| crystal | system | method | result |
|---|---|---|---|
| second transition state in the aqueous cleavage of the Si-N bond of SiCl(OH)2-NHSiH3 (a cluster model of nitride with leftover Cl) by HF2⁻ | 3 further explicit waters, etchant at 1 mol/L, associative path; at this point: Si-N breaks | B3LYP-D4/C-PCM | Si-N distance (bond to the leaving group) 2.405 Å; magnitude of the imaginary frequency 192 cm-1 |
| first transition state in the aqueous cleavage of the Si-N bond of SiF2-NH in the ring SiF2NH(SiH2NH)3 (a cluster model of silicon nitride) by OH⁻ | 3 further explicit waters, etchant at 1 mol/L, associative path; at this point: Si-O forms | B3LYP-D4/C-PCM | Si-N distance (bond to the leaving group) 1.700 Å; magnitude of the imaginary frequency 51 cm-1; Si-O distance (forming bond) 2.696 Å; angle between the forming bond and the bond to the leaving group 77 degrees |
| sixth intermediate in the aqueous cleavage of the Si-N bond of Si(NH2)2(OH)-NHSiH3 (a cluster model of silicon nitride) by HF | 6 further explicit waters, etchant at 1 mol/L, associative path; at this point: adduct | B3LYP-D4/C-PCM | Si-N distance (bond to the leaving group) 2.047 Å; Si-F distance (new bond) 1.743 Å; angle between the new bond and the bond to the leaving group 83 degrees |
| protonolysis reaction SiCl(NH2)3(g) + NH3(g) → Si(NH2)4(g) + HCl(g) | - | ωB97X-D3(BJ) | Si-N distance (new bond in the first product) 1.72 Å; Si-N Mayer bond order (new bond in the first product) 1.18; Hirshfeld charge on the Si in the first product 0.46 e; H-Cl distance (new bond in the second product) 1.28 Å; H-Cl Mayer bond order (new bond in the second product) 0.99 |